Computed values

crystal, symmetry, method, bulk modulus B [GPa]
CuTi3Zr2LuTe2, "Amm2, #38", r2SCAN+rVV10, 91
YC, "C2/m, #12", r2SCAN+rVV10, 68